Sc4ZnGa3 [R-3m, rhombohedral]; r²SCAN; R at λ = 450 nm: 53 %; R at λ = 550 nm: 57 %; R at λ = 633 nm: 58 %; R at λ = 650 nm: 58 %